compound & space group & system & method & remark & B0 [GPa] \\
\hline
Hf4Os2Al3In3 intermetallic & P-3m1 & (2+2) SL & PBEsol & - & 151 \\
Fe2MnPt2Ni intermetallic & P4mm & - & MACE-MPA-0 (machine-learned potential) & not the ground state & 193 \\
VGd2AsO8 & I-4m2 & (1+1) SL & PBEsol & - & 131 \\
BaSrAg4Pd2 & C2/m & 2 + 2 superlattice & PET-OMAD-S (machine-learned potential) & - & 43 \\
NiPt2Zn & P4/mmm & - & PET-OMat-S (machine-learned potential) & - & 194 \\
InSnCu2 intermetallic & P-3m1 & (2+2) SL & PET-OMAD-S (machine-learned potential) & - & 84 \\
GdTi2Ir2 intermetallic & I4/mmm & - & MACE-MPA-0 (machine-learned potential) & - & 135 \\
Li2YAg & F-43m & - & PET-OMAD-S (machine-learned potential) & - & 40 \\